DFT results

When Al8Mn4Ca in I4/mmm is calculated with r2SCAN, the ΔHf is -0.3 eV/atom.